Computed values

monoclinic Ca2Ni2GaSn3 intermetallic [Cm], at 0.5 GPa by HSE12s → mean density of states in a window of roughly ±0.2 eV centred on EF 0.300 states/eV per atom
tetragonal Sr2MgAl7 intermetallic [P-4m2] by hybrid DFT (HSE06) → E_form -0.25 eV per atom